First-principles data

With DFT-r2SCAN, we obtain for LaNiSn3 [I4mm] a shear modulus of 25.8 GPa, a Young's modulus of 69.3 GPa, a Poisson ratio of 0.35, a density of 7.64 g/cm³, a hydrostatic bulk modulus of 74.7 GPa and a universal anisotropy index of 0.60.
As measured, MnTe2 (Pa-3) has a density of 6.15 g/cm³ (from lattice constant) and a bulk modulus of 32.4 GPa (pyrite). Calculations on pyrite-type MnTe2 [Pa-3] with r2SCAN+rVV10 yield a shear modulus of 28.9 GPa, a Young's modulus of 71.1 GPa, a Poisson ratio of 0.23, a density of 6.28 g/cm³, a hydrostatic bulk modulus of 43.9 GPa and a universal anisotropy index of 0.00.
Calculations on monoclinic Ba2Hf3Se8 [No. 12] with r2SCAN+rVV10 yield a shear modulus of 13.4 GPa, a Young's modulus of 36.5 GPa, a Poisson ratio of 0.37, a density of 6.07 g/cm³, a hydrostatic bulk modulus of 45.0 GPa and a universal anisotropy index of 5.6.
Calculations on orthorhombic MgNiGa [No. 74] with DFT-r2SCAN yield a shear modulus of 68.5 GPa, a Young's modulus of 171 GPa, a Poisson ratio of 0.24, a density of 5.87 g/cm³, a hydrostatic bulk modulus of 111 GPa and a universal anisotropy index of 0.22.
Calculations on triclinic AgC4NH3I [No. 2] with r2SCAN+rVV10 yield a shear modulus of 4.5 GPa, a Young's modulus of 12.3 GPa, a Poisson ratio of 0.36, a density of 3.53 g/cm³, a hydrostatic bulk modulus of 13.9 GPa and a universal anisotropy index of 5.2.
With DFT-r2SCAN, we obtain for tetragonal ScZn11 [No. 141] a shear modulus of 42.9 GPa, a Young's modulus of 112 GPa, a Poisson ratio of 0.31, a density of 7.11 g/cm³, a hydrostatic bulk modulus of 97.4 GPa and a universal anisotropy index of 0.42.
Experiment gives SrCrF4 (I-4c2) a density of 4.07 g/cm³ (X-ray density, X-ray diffraction). With r2SCAN+U, we obtain for SrCrF4 [C2/c] a shear modulus of 21.7 GPa, a Young's modulus of 57.6 GPa, a Poisson ratio of 0.33, a density of 4.06 g/cm³, a hydrostatic bulk modulus of 53.4 GPa and a universal anisotropy index of 2.6.
Calculations on CuTcO4 [Cmcm] with DFT-r2SCAN yield a shear modulus of 20.9 GPa, a Young's modulus of 54.0 GPa, a Poisson ratio of 0.29, a density of 4.79 g/cm³, a hydrostatic bulk modulus of 38.6 GPa and a universal anisotropy index of 1.4.
With DFT-r2SCAN, we obtain for orthorhombic ZrRhP [No. 62] a shear modulus of 109 GPa, a Young's modulus of 278 GPa, a Poisson ratio of 0.28, a density of 8.15 g/cm³, a hydrostatic bulk modulus of 210 GPa and a universal anisotropy index of 0.16.
Calculations on monoclinic Sc8Ag2Zn [No. 12] with DFT-r2SCAN yield a shear modulus of 38.0 GPa, a Young's modulus of 96.6 GPa, a Poisson ratio of 0.27, a density of 4.39 g/cm³, a hydrostatic bulk modulus of 70.2 GPa and a universal anisotropy index of 0.31.
With DFT-r2SCAN, we obtain for Co4NiIr3 [C2/m] a shear modulus of 101 GPa, a Young's modulus of 265 GPa, a Poisson ratio of 0.31, a density of 14.5 g/cm³, a hydrostatic bulk modulus of 237 GPa and a universal anisotropy index of 1.4.
Calculations on tetragonal La2MnRh3P4 [No. 115] with DFT-r2SCAN yield a shear modulus of 63.4 GPa, a Young's modulus of 165 GPa, a Poisson ratio of 0.30, a density of 7.36 g/cm³, a hydrostatic bulk modulus of 136 GPa and a universal anisotropy index of 0.19.